1. Bi adatom on a free-standing 1T-HfSe2 monolayer containing a single top-layer Se vacancy, as adsorbed, bottom-side approach: r2SCAN+rVV10 (remark: the spin state depends on the k-mesh) Bi magnetic moment (Hirshfeld) 0.84 Bohr magnetons, net magnetic moment (spin) 1 Bohr magnetons
2. single Bi atom on free-standing ML 1T-SnS2 with a top-bottom S vacancy pair at the shortest possible separation, transition state for permeation through the layer: r2SCAN+rVV10 (remark: the spin state depends on the k-mesh) Bi magnetic moment (Hirshfeld) 0.12 Bohr magnetons, net magnetic moment (spin) 1 Bohr magnetons
3. one Bi atom on free-standing pristine monolayer 1T-ZrS2, where it lands: r2SCAN+rVV10 (remark: the spin state depends on the k-mesh) Bi magnetic moment (Hirshfeld) 0.00 Bohr magnetons, net magnetic moment (spin) 1 Bohr magnetons